Simulation summary

Task: estimate the r²SCAN+rVV10 result for Cs3AuCl2 in Immm.
Answer: 5p orbital population per Cs atom (occupied states) 6.0, occupied Cs 5p band centre relative to the VBM -7.49 eV, 5d orbital population per Au atom (occupied states) 10, occupied Au 5d band centre relative to the VBM -1.36 eV, 3p orbital population per Cl atom (occupied states) 5.8 and occupied Cl 3p band centre relative to the VBM -1.90 eV

Task: estimate the r2SCAN meta-GGA result for tetragonal AlPd12Zr3 in P4/mmm.
Answer: 4d orbital population per Zr atom (occupied states) 2.8, normalized first moment of the occupied Zr 4d projected density of states about E_F -3.34 eV, 4d orbital population per Pd atom (occupied states) 9.3, normalized first moment of the occupied Pd 4d projected density of states about E_F -3.29 eV, 3p orbital population per Al atom (occupied states) 1.9 and normalized first moment of the occupied Al 3p projected density of states about E_F -4.08 eV

Q: What does r²SCAN+U give for orthorhombic Cl6CsMnNp in Imma?
A: The 5p orbital population per Cs atom (occupied states) is 6.0, the occupied Cs 5p band centre relative to the VBM is -8.42 eV, the 3d orbital population per Mn atom (occupied states) is 5.2, the occupied Mn 3d band centre relative to the VBM is -3.63 eV, the 6d orbital population per Np atom (occupied states) is 1.6 and the 5f orbital population per Np atom (occupied states) is 4.2.

Task: estimate the r2SCAN meta-GGA result for monoclinic Au8InMn2 in C2/m.
Answer: 5p orbital population per In atom (occupied states) 2.5 and normalized first moment of the occupied In 5p projected density of states about E_F -4.30 eV

Q: What does r2SCAN meta-GGA give for La2MgAl7 in P-4m2?
A: The 5d orbital population per La atom (occupied states) is 2.3, the normalized first moment of the occupied La 5d projected density of states about E_F is -2.32 eV, the 4f orbital population per La atom (occupied states) is 0.2, the normalized first moment of the occupied La 4f projected density of states about E_F is -1.41 eV, the 3p orbital population per Al atom (occupied states) is 2.3 and the normalized first moment of the occupied Al 3p projected density of states about E_F is -3.18 eV.

Q: What does r²SCAN+rVV10 give for triclinic C20H20N10NiO2S4 in P-1?
A: The 2p orbital population per N atom (occupied states) is 3.6, the occupied N 2p band centre relative to the VBM is -5.42 eV, the 1s orbital population per H atom (occupied states) is 0.5, the occupied H 1s band centre relative to the VBM is -7.45 eV, the 3p orbital population per S atom (occupied states) is 4.3 and the occupied S 3p band centre relative to the VBM is -2.98 eV.

Q: What does r2SCAN meta-GGA give for tetragonal CuHf4In in P4/mmm?
A: The 5p orbital population per In atom (occupied states) is 2.4 and the normalized first moment of the occupied In 5p projected density of states about E_F is -2.94 eV.

Task: estimate the r2SCAN meta-GGA result for orthorhombic Ba2InPd2 in Fdd2.
Answer: 5p orbital population per Ba atom (occupied states) 6.0, normalized first moment of the occupied Ba 5p projected density of states about E_F -13.95 eV, 4d orbital population per Pd atom (occupied states) 9.6, normalized first moment of the occupied Pd 4d projected density of states about E_F -2.68 eV, 5s orbital population per In atom (occupied states) 1.5 and normalized first moment of the occupied In 5s projected density of states about E_F -5.51 eV

Q: What does r²SCAN+rVV10 give for SrCa2Cu2 in Cmc21?
A: The 3d orbital population per Cu atom (occupied states) is 9.9 and the normalized first moment of the occupied Cu 3d projected density of states about E_F is -3.03 eV.

Task: estimate the r²SCAN+rVV10 result for monoclinic Na2PaS6U2 in C2/m.
Answer: 6d orbital population per Pa atom (occupied states) 2.4, 5f orbital population per Pa atom (occupied states) 1.8, occupied Pa 5f band centre relative to the VBM -1.24 eV, 6d orbital population per U atom (occupied states) 2.1, 5f orbital population per U atom (occupied states) 3.1 and occupied U 5f band centre relative to the VBM -0.65 eV

Q: What does r²SCAN+rVV10 give for monoclinic SeTeTi in P2_1/m?
A: The 4p orbital population per Se atom (occupied states) is 4.5 and the normalized first moment of the occupied Se 4p projected density of states about E_F is -3.32 eV.

Task: estimate the r²SCAN+rVV10 result for monoclinic HfSb6Y5 in C2/m.
Answer: 4d orbital population per Y atom (occupied states) 2.0, 5d orbital population per Hf atom (occupied states) 2.8, normalized first moment of the occupied Hf 5d projected density of states about E_F -2.96 eV, 5s orbital population per Sb atom (occupied states) 1.5, normalized first moment of the occupied Sb 5s projected density of states about E_F -9.66 eV and 5p orbital population per Sb atom (occupied states) 3.9

Q: What does r2SCAN meta-GGA give for Sc2Ru5AlB2 in P4/mbm?
A: The 3d orbital population per Sc atom (occupied states) is 1.7, the normalized first moment of the occupied Sc 3d projected density of states about E_F is -2.16 eV, the 4d orbital population per Ru atom (occupied states) is 7.4, the normalized first moment of the occupied Ru 4d projected density of states about E_F is -2.35 eV, the 3p orbital population per Al atom (occupied states) is 2.2 and the normalized first moment of the occupied Al 3p projected density of states about E_F is -3.04 eV.

Task: estimate the r2SCAN meta-GGA result for monoclinic CoPtRh in C2/m.
Answer: 3d orbital population per Co atom (occupied states) 7.6, normalized first moment of the occupied Co 3d projected density of states about E_F -3.11 eV, 4d orbital population per Rh atom (occupied states) 8.3, normalized first moment of the occupied Rh 4d projected density of states about E_F -2.78 eV, 5d orbital population per Pt atom (occupied states) 9.0 and normalized first moment of the occupied Pt 5d projected density of states about E_F -3.62 eV

Q: What does r²SCAN+rVV10 give for triclinic C7H3NF2 in P-1?
A: The 2p orbital population per C atom (occupied states) is 2.6, the occupied C 2p band centre relative to the VBM is -4.71 eV, the 1s orbital population per H atom (occupied states) is 0.7, the occupied H 1s band centre relative to the VBM is -5.34 eV, the 2p orbital population per N atom (occupied states) is 3.5 and the occupied N 2p band centre relative to the VBM is -2.84 eV.

Task: estimate the r2SCAN meta-GGA result for Ti2AlN in R3m.
Answer: 3d orbital population per Ti atom (occupied states) 2.8, normalized first moment of the occupied Ti 3d projected density of states about E_F -2.39 eV, 3p orbital population per Al atom (occupied states) 2.3, normalized first moment of the occupied Al 3p projected density of states about E_F -2.94 eV, 2p orbital population per N atom (occupied states) 4.1 and normalized first moment of the occupied N 2p projected density of states about E_F -5.50 eV

Q: What does r²SCAN+U give for perovskite rubidium manganese trifluoride in Pm-3m?
A: The 4p orbital population per Rb atom (occupied states) is 6.0, the occupied Rb 4p band centre relative to the VBM is -9.34 eV, the 3d orbital population per Mn atom (occupied states) is 5.2, the occupied Mn 3d band centre relative to the VBM is -1.52 eV, the 2p orbital population per F atom (occupied states) is 5.8 and the occupied F 2p band centre relative to the VBM is -3.86 eV.

Task: estimate the r²SCAN+rVV10 result for trigonal Pd2RhTe6 in P-31m.
Answer: 5p orbital population per Te atom (occupied states) 4.1 and normalized first moment of the occupied Te 5p projected density of states about E_F -3.39 eV

Q: What does r²SCAN+rVV10 give for NaCd2AlSe4 in I-42m?
A: The 4d orbital population per Cd atom (occupied states) is 10, the occupied Cd 4d band centre relative to the VBM is -7.66 eV, the 3p orbital population per Al atom (occupied states) is 1.7, the 4p orbital population per Se atom (occupied states) is 5.0 and the occupied Se 4p band centre relative to the VBM is -1.71 eV.

Q: What does r2SCAN meta-GGA give for trigonal F6NaRbTe in P312?
A: The 2p orbital population per F atom (occupied states) is 5.7 and the occupied F 2p band centre relative to the VBM is -3.64 eV.

Q: What does r2SCAN meta-GGA give for monoclinic Ba3InPd in C2/m?
A: The 5p orbital population per In atom (occupied states) is 2.9 and the normalized first moment of the occupied In 5p projected density of states about E_F is -0.82 eV.

Q: What does r²SCAN+rVV10 give for monoclinic Cd2Rb2SeTe2 in C2/m?
A: The 4p orbital population per Rb atom (occupied states) is 6.0, the occupied Rb 4p band centre relative to the VBM is -10.75 eV, the 4d orbital population per Cd atom (occupied states) is 10, the occupied Cd 4d band centre relative to the VBM is -8.22 eV, the 5s orbital population per Te atom (occupied states) is 1.9 and the occupied Te 5s band centre relative to the VBM is -10.36 eV.

Task: estimate the r2SCAN meta-GGA result for tetragonal plutonium disulfide (PuS2) in P4/nmm.
Answer: 6d orbital population per Pu atom (occupied states) 2.1, 5f orbital population per Pu atom (occupied states) 5.2, normalized first moment of the occupied Pu 5f projected density of states about E_F -1.32 eV, 3p orbital population per S atom (occupied states) 4.3 and normalized first moment of the occupied S 3p projected density of states about E_F -3.48 eV

Task: estimate the r2SCAN meta-GGA result for hexagonal Co6Sn6Ti in P6/mmm.
Answer: 3d orbital population per Ti atom (occupied states) 3.0, normalized first moment of the occupied Ti 3d projected density of states about E_F -1.67 eV, 3d orbital population per Co atom (occupied states) 7.9, normalized first moment of the occupied Co 3d projected density of states about E_F -2.22 eV, 5s orbital population per Sn atom (occupied states) 1.4 and normalized first moment of the occupied Sn 5s projected density of states about E_F -8.20 eV